Computed values

Within r2SCAN molecular dynamics, one impact of a neutral 75 eV Ar atom on clean Si(100) surface with the p(2×2) buckled-dimer reconstruction (impinging along the normal, 0.1 Å off the middle of the widest gap between top atoms, lateral distances 2.00 Å to Si sitting 1.4 Å below the top and 0.10 Å to Si sitting 2.7 Å below the top, 0 K slab, depths referenced to the host's top atom (positive below, negative above)) (remark: one trajectory, not a mean) is found to have a potential energy gained by the system at time 22.2 fs of 34.15 eV, a potential energy gained by the system at time 23.1 fs of 29.31 eV, a potential energy gained by the system at time 141.1 fs of 19.14 eV, a potential energy gained by the system at time 290.4 fs of 15.10 eV, a potential energy gained by the system at time 494.4 fs of 12.17 eV and a potential energy gained by the system at time 623.4 fs of 10.94 eV.

Within r2SCAN molecular dynamics, the recoil ejection of HfCl2 from the surface of monoclinic-phase HfO2 (-111), bare prior to replacing O with 2 Cl (0.8 per square nanometre) (one trajectory at a recoil energy of 17.1 eV, collective outward-normal kick to HfCl2 including bridging ligands, 5 Hf-O and 3 Cl-Hf surface bonds, Hf 1.77 Å below the highest atom, 1.31 nm² cell, 0 K) (remark: may be off, as the trajectory didn't conserve energy well) is found to have a potential energy gained by the system at time 15.32 fs of 2.07 eV, a potential energy gained by the system at time 31.73 fs of 4.71 eV, a potential energy gained by the system at time 49.63 fs of 6.31 eV, a potential energy gained by the system at time 70.63 fs of 7.89 eV, a potential energy gained by the system at time 94.74 fs of 8.91 eV and a potential energy gained by the system at time 125.02 fs of 11.28 eV.